Calculated properties

La2NSeF [C2/m] was studied in r2SCAN (remark: without LO-TO splitting), where its ω_max(Γ) equals 517 cm^-1.